According to r²SCAN, Nb2RhSi2 in C2/m has an elastic stiffness constant C44 of 141 GPa, an elastic stiffness constant C55 of 105 GPa, an elastic stiffness constant C66 of 117 GPa, an elastic stiffness constant C15 of 20.8 GPa, an elastic stiffness constant C25 of -3.1 GPa and an elastic stiffness constant C35 of 3.5 GPa.
According to r2SCAN+rVV10, K3Ag2PbCl9 in P-3m1, no. 164 has an orbital-resolved DOS at EF for Ag 4d (eV⁻¹ per Ag atom) of 0.86, an orbital-resolved DOS at EF for Pb 6s (eV⁻¹ per Pb atom) of 0.19, an orbital-resolved DOS at EF for Pb 6p (eV⁻¹ per Pb atom) of 0.075 and an orbital-resolved DOS at EF for Cl 3p (eV⁻¹ per Cl atom) of 0.32.
According to r²SCAN, Hf8AgZn3 in P4/mmm has a mean imaginary part of the interband dielectric function from 800 to 2500 nm of 26.
At the r²SCAN level, Cs2TlF6 in Fm-3m, no. 225 shows a volume per atom of 21 A^3/atom.